Q: What does r²SCAN ΔSCF on r²SCAN+rVV10 geometries give for an O atom (in a molecule with no bond to the surface; bonded to H and P; donating an H bond to O; one of 2 alike) of intact adsorbed BuPO3H2 on CH3-functionalized a-SiO2 with 4.1 Si-CH3 sites per nm² (areal coverage of 0.69 per square nanometer) (remark: its lab check passed, but had no case like this; one small patch, and a learned potential made the glass)?
A: The core-level O 1s binding energy (from the vacuum level of the adsorbate-free surface, calibrated to one measured line) is 537.83 eV, the core-level O 1s binding-energy shift (relative to the substrate's own line) is 0.50 eV, the initial-state part of the O 1s shift (relative to the substrate's own line) is 0.07 eV and the final-state (screening) part of the O 1s shift (relative to the substrate's own line) is 0.43 eV.

Task: estimate the r²SCAN+rVV10//rev-vdW-DF2 result for SiClOC(CH3)(CHC(CH3)(O)) adsorbed on Si-terminated CoSi2(111) (remark: the same calculation in rev-vdW-DF2 missed its lab check).
Answer: formation energy (against CH4(g), H2O(g), SiH4(g), HCl(g) and H2(g)) 2.63 eV

Q: What does LAK + Boltzmann transport give for CsCl-type ScAl(110) with one F adatom per surface cell (A = 128 Å² per surface cell) (remark: the same calculation in r2SCAN missed its lab check on pure metals; the bare face reconstructs in this cell)?
A: The diffuseness 1 - p of electron scattering (share of drift momentum lost, 0 if specular) is 0.186, the added resistivity times thickness per surface of a thick film (averaged over current directions) is 7.17 μΩ cm nm, the added resistivity times thickness per surface of a thick film (current along [001]) is 6.25 μΩ cm nm, the added resistivity times thickness per surface of a thick film (current along [1-10]) is 8.06 μΩ cm nm, the diffuse-scattering cross-section per defect is 18.9 Å² and the rise in resistivity times thickness over the clean surface's, scaled to one defect per nm² is 7.28 μΩ cm nm.

Task: estimate the HSE06 on r²SCAN+rVV10 geometries result for aluminum substituted on the hafnium site at the 180° domain wall on (010) in ferroelectric Pca2_1 Hf0.5Zr0.5O2 (same tetragonal pattern in both domains, no polar-layer offset, cation species alternating by plane along [001], defect charge -1, site (0, 0, 0) of the nonpolar parent cell, wall area per defect 53 Å², wall moving by the shift-inside path (O stays within its cation tetrahedron)) (remark: not checked against measurements; the wall slides freely from some places; uncorrected for its images' field, which can attract the wall).
Answer: highest overall climb for the wall to pass the defect (easier direction) 0.481 eV and highest overall climb for the wall to pass the defect (harder direction) 0.482 eV

Task: estimate the HISS result for O-deficient site (V_O) with 2 F added, close to the a-Al2O3/a-InGaZnO4 interface (d_int = 5.1 Å (in a-Al2O3, from interface #2)) (remark: one site in one model; not checked against measurements).
Answer: binding energy (positive if bound) relative to 2 free F atoms (charge 0 before and after) 11.32 eV

Task: estimate the r²SCAN result for an O atom (bonded to 3 In; to 3 In and 1 Ga without the defect; 2.59 Å from the defect) at interstitial H (charge -1; as a hydroxyl; nearest metals Ga at 2.4 Å, Ga at 2.5 Å, In at 2.7 Å, In at 2.7 Å and Ga at 2.7 Å) in a-In-Ga-O (cation ratio In:Ga = 1:1) (remark: not checked against measurements; a learned potential made the glass; metals trap two of the electrons, and in HSE06 such forms are almost never as stable as charge +1; includes a lasting rearrangement of the glass; without the cell's charged background, about 0.2 eV higher per unit of positive charge; with the core hole its sign may differ).
Answer: initial-state O 1s binding-energy shift (relative to its element's mean in the defect-free film) -0.32 eV and initial-state O 1s binding-energy shift (relative to the same atom without the defect) -0.37 eV

Task: estimate the PBEsol + Boltzmann transport with a constant relaxation time result for L12 Al3Sc (Pm-3m) (r2SCAN structure) (remark: the same calculation in r2SCAN missed its lab check on Hall coefficients for a constant mean free path).
Answer: ordinary weak-field Hall coefficient at 295 K (negative if electron-like) -2.68 ×10⁻¹⁰ m³/C

Q: What does PBEsol give for transgranular (lattice) diffusion of Ni in fcc Cu (remark: the same calculation in r2SCAN missed its lab check)?
A: The migration barrier of the pair of substitutional Ni and a vacancy on Cu sites is 1.14 eV.

Q: What does ωB97M-V//ωB97X-D3(BJ) give for the gas-phase dissociation Zn(OtBu)⁺ → Zn + OtBu⁺ (rearranged) (remark: not checked against measurements; unsure, as CCSD(T) disagrees; the ion is at best metastable)?
A: The dissociation energy at 0 K is -0.97 eV.

Q: What does r²SCAN give for a complex of the F interstitial and the H interstitial in baddeleyite (O2Zr) (defect charge of 0)?
A: The Bader charge of O (one atom 0.7 Å from the defect's centre) is -1.34 e, the Bader charge of Zr (one atom 1.9 Å from the defect's centre) is 2.69 e, the Bader charge of Zr (one atom 2.1 Å from the defect's centre) is 2.68 e, the Bader charge of O (one atom 2.3 Å from the defect's centre) is -1.35 e, the Bader charge of Zr (one atom 2.5 Å from the defect's centre) is 2.65 e and the Bader charge of O (one atom 2.9 Å from the defect's centre) is -1.36 e.

Task: estimate the transition-state theory on r²SCAN+rVV10 result for the reaction Mo(C6H6)2 → C12H11Mo* + H* (by C-H scission) at a full inhibitor layer of aniline (bound by aniline → C6H6N* + ½ H2; 2.0 per nm²), less one molecule per cell, on clean (110) facet of W (1.48 nm² periodic slab, gas held at 10 Pa) (remark: not checked against measurements; a structure isn't fully relaxed; an unconfirmed saddle; with estimated vibrations).
Answer: log10 of the reaction probability per collision (250 °C) 0.0

Task: estimate the ωB97X-D3(BJ) result for gaseous Mo(SiH3O)2F2.
Answer: dipole moment 1.39 D

Task: estimate the HSE06 (relaxed in HSE06) result for N on O's site in amorphous InGaZnO4 (cooled at 3 K/ps) (at an O site originally bonded to Ga at 1.87 Å, Zn at 2.06 Å, In at 2.12 Å) (remark: a learned potential made the glass; not checked against measurements, and a related check on crystals missed; one site in one model).
Answer: transition level below conduction band (+1/0) 0.96 eV, transition level below conduction band (0/-1) 1.24 eV, transition level above valence band (+1/-1) 1.47 eV, transition level above valence band (+1/0) 1.61 eV and transition level above valence band (0/-1) 1.33 eV

Q: What does RPBE on rescaled r²SCAN geometries give for one oxygen atom introduced into the amorphous TaC structure (in one simulation cell, at the highest saddle point of the most favorable long-range diffusion path, 1.96, 1.99 and 2.05 Å from neighboring Ta atoms, excluding zero-point energy) (remark: not checked against measurements; for H in metallic glasses such barriers are mostly above the measured ones; a learned potential made the glass)?
A: The activation energy of permeation (per atom, from triplet O2 gas) is -0.28 eV and the activation energy of diffusion is 2.78 eV.

Task: estimate the r²SCAN+rVV10 result for a full inhibitor layer of butyl(dimethylamino)dimethylsilane (bound by SiMe2(nBu)(NMe2) + H* → SiC6H15* + C2H7N) on amorphous Al2O3 with 7.2 OH per nm² (1.11 nm² cell, 2.7 molecules per nm²) (remark: this method missed its lab check on layers' densities and losses; one patch of a glass that a learned potential made; the slab has a lower form).
Answer: mean reaction energy per molecule -1.20 eV and reaction energy of putting back the most weakly held molecule -1.18 eV

Task: estimate the r²SCAN+rVV10+SOC result for Al adatom on freestanding monolayer 1T-PtS2 (remark: the same atoms are lower as another defect; such values missed their lab check).
Answer: transition level above valence band (+2/+1) -0.49 eV, transition level below conduction band (+2/+1) 2.50 eV, transition level relative to the vacuum level (+2/+1) -7.09 eV, transition level above valence band (+1/0) 0.91 eV, transition level below conduction band (+1/0) 1.11 eV and transition level relative to the vacuum level (+1/0) -5.69 eV